First-principles data

## amorphous Si3N4 with 4.3 NH2 and 4.3 NH per nm², ethanol adsorbed, 1.16 nm² cell
transition-state theory on HSE06-D3(BJ)//r²SCAN+rVV10 results
remark: not checked against measurements; one patch of a glass that a learned potential made; the slab has a lower form
Ea(molecular desorption, 250 °C) in the Arrhenius rate law: 0.77 eV
lg(k_des/s⁻¹), molecular desorption, T = 150 °C: 7.4
lg(k_des/s⁻¹), molecular desorption, T = 250 °C: 9.1
lg(k_des/s⁻¹), molecular desorption, T = 350 °C: 10.3
lg(k_des/s⁻¹), molecular desorption, T = 450 °C: 11.2

## low-density amorphous structure of InGaZnO4 at 5.24 grams per cubic centimetre, O atom (bonded to 1 In, 1 Ga and 1 Zn; 3.28 Å from the defect) at an O vacancy holding one H (charge -1; as H on metal; the missing O was bonded to 1 In, 1 Ga and 1 Zn; nearest metals Zn at 1.5 Å, Ga at 1.9 Å, In at 2.2 Å, Zn at 2.7 Å and In at 3.1 Å)
r²SCAN results
remark: not checked against measurements; a learned potential made the glass; metals trap two of the electrons, and in HSE06 such forms are almost never as stable as charge +1; without the cell's charged background, about 0.2 eV higher per unit of positive charge; with the core hole its sign may differ
ΔEB(O 1s, initial state) with respect to the pristine-film O average: 0.32 eV
initial-state O 1s core-level binding energy shift relative to the same atom in the defect-free structure: -0.07 eV

## a shorted capacitor of polar (Pca21) HfO2 (001) between RhAl(110) electrodes, 8 cation planes thick, CsCl-type RhAl strained to fit the film, abrupt single-domain model, polarization counted from cubic fluorite
r²SCAN+rVV10 results
remark: the same calculation in HSE06 missed its lab check
electron barrier height for polarization directed away from the interface: 2.05 eV
Schottky barrier for electrons ΦBn (P toward the contact): 2.43 eV
hole injection barrier at the electrode from which the polarization points away: 2.95 eV
hole Schottky barrier height with polarization pointing toward the interface: 2.57 eV

## substitutional Cu on Al sites at the RuAl(110)/TiN(111) interface (Ti-terminated TiN), one solute atom per 1.64 nm², matched at 13:21 surface cells, rotated by 11.3°, TiN strained by 1.7% and -1.2%
r²SCAN results
remark: not checked against measurements; an idealized interface, with no sites tried inside the TiN
solute segregation energy to the energetically preferred site from a substitutional site in bulk RuAl (negative if bound): -0.45 eV

## cubic ordered Si0.5Ge0.5 (space group F-43m), silicon recoil atom, bonded to 4 Ge, 144-atom cell at 0 K, kicked along [-1 -0.72 0.65], 11° from pointing at a bonded neighbour, on a line that passes 0.5 Å from the Ge atom 2.4 Å ahead
r²SCAN molecular dynamics results
maximum PKA displacement at a recoil energy of 18.8 eV: 4.71 angstrom
maximum PKA displacement at a recoil energy of 20.6 eV: 2.92 angstrom

## S + Ba system (two neutral atoms in free space), lowest electronic state found, relative to the separate atoms
scalar-relativistic LDA results
remark: not checked against measurements
E_int at R = 2 Å: -2.416 eV
E_int at R = 2.2 Å: -4.594 eV

## Ge + Sn system (two neutral atoms in free space), lowest electronic state found, relative to the separate atoms
scalar-relativistic ωB97M-V results
remark: not checked against measurements
E_int at R = 1.3 Å: 43.68 eV
E_int at R = 1.4 Å: 27.91 eV
E_int at R = 1.5 Å: 17.64 eV
E_int at R = 1.6 Å: 10.86 eV
E_int at R = 1.8 Å: 3.348 eV
E_int at R = 2 Å: -0.069 eV

## α-Al2O3, V(Al), charge +1, spin 1, about C1 symmetry, nucleus: Al with 6 O at 1.84 to 1.96 Å, 1.91 Å from the atom with the most spin
HSE06 results
remark: the state is in doubt; the isotropic part lacks core polarization
isotropic component of the aluminum-27 hyperfine interaction: -9.63 MHz
b(²⁷Al) = (A∥ − A_iso)/2: 0.70 MHz

## Si-N bond scission by aqueous HF in SiF3-NHSiH3 (a model cluster for Si3N4), 3 further explicit waters, etchant at 1 mol/L, associative path
ωB97M-V/C-PCM//B3LYP-D4 results
remark: this method missed its lab check
ΔGRC relative to isolated reactants (T = 25 °C): 31.7 kJ mol⁻¹
free energy of TS1 with respect to the isolated reactants at 25 °C (Si–F formation with 2 H transfers): 37.8 kJ mol⁻¹
ΔG of the first intermediate (adduct) vs. separated reactants at 25 °C: 13.0 kJ mol⁻¹
free energy of the second transition state (2 hydrogen transfers) with respect to the isolated reactants at 25 °C: 9.6 kJ mol⁻¹
Gibbs free energy of the second intermediate (adduct) relative to the separated reactants at 25 °C: -21.3 kJ mol⁻¹
ΔG(TS3, Si–O formation) vs. separated reactants at 25 °C: -10.3 kJ mol⁻¹

## wurtzite AlN, Sr(Al), charge -1, no free-carrier scattering, 1e20 defects/cm³, averaged over directions
PBEsol (partly with r²SCAN force constants) + T-matrix and Boltzmann transport results
remark: the same calculation in r2SCAN missed its lab check on dopants that give free carriers
lattice thermal conductivity κL at room temperature in the mass-only approximation for defect scattering: 152 W/(m·K)

## clean (111) surface of copper, reaction Ru(tmm)(CO)3 → Ru(tmm)(CO)2* + CO* (Ru(tmm)(CO)3 = tricarbonyl(trimethylenemethane)ruthenium) at a full inhibitor layer of butylamine (bound by BuNH2 → C4H10N* + ½ H2; 6.1 per nm²), less one molecule per cell,, 1.48 nm² cell
r²SCAN+rVV10 results
remark: an unconfirmed saddle
d(Ru–C) of the reacting pair at the TS: 2.59 angstrom
d(Ru–Cu) of the reacting pair at the TS: 2.84 angstrom
d(C–Cu) of the reacting pair at the TS: 2.13 angstrom

## an SnS-type monolayer of GeS, at +4% strain along the armchair axis with the other axis held, relaxed from a polar start
GGA-PBEsol results
remark: not checked against measurements
lattice constant along the armchair direction: 4.193 angstrom
lattice constant along the zigzag (ZZ) axis: 3.736 angstrom
thickness between the outermost atomic planes: 2.45 angstrom
polar shift of the metal sublattice along the armchair direction: 0.446 angstrom
in-plane 2D electric polarization: 413 pC/m
effective charge from the dipole moment per metal atom divided by its polar displacement: 4.5 e